Calculated properties

When vanadium replacing Mo (next to 3 S and 3 Se) in Mo2SSe2Te (space group P3m1) (25% V) is calculated with optB88-vdW (remark: doubtful: the moment doesn't fit the electron count, so bands are partly filled on this k-mesh), the net spin magnetisation per cell is 0.778 Bohr magnetons and the largest on-site spin moment is 0.860 Bohr magnetons.